DFT results

C10H10O4 (P21/c) | r²SCAN with spin–orbit coupling | spin-splitting energy ΔE (VB) 0.00 meV | linear spin-splitting coefficient for holes 0.00 eV Å | conduction-band spin splitting 0.00 meV | CB spin-splitting coefficient α 0.00 eV Å
NaFe4Mo5O20 (P-1) | r²SCAN+U | principal component of the electric field gradient at the sodium site 2.09 ×10²¹ V/m² | EFG asymmetry parameter η at the Na site 0.19 | abs(CQ) for Na 5.26 MHz | highest Na NQR frequency 2.65 MHz
calcium ruthenium iridium silicide Ca2RuIrSi2 (P-4m2, #115) | r2SCAN | mean net atomic charge of Ca from Bader analysis 1.35 e | mean net atomic charge of Ru from Bader analysis -0.92 e | mean net atomic charge of Ir from Bader analysis -1.76 e | mean net atomic charge of Si from Bader analysis -0.01 e
LaAuBi intermetallic (P6_3/mmc, #194) | r²SCAN+rVV10 | nearest-neighbour Au–Au distance 2.88 angstrom | dNN(Au–Bi) 2.92 angstrom | dNN(La–Au) 3.10 angstrom | dNN(La–Bi) 3.33 angstrom